Simulation summary

Q: What does PET-OMAD-S (machine-learned potential) give for monoclinic CaCdC4N4S4 in No. 5 (remark: without LO-TO splitting)?
A: The highest zone-center phonon is 2029 cm-1.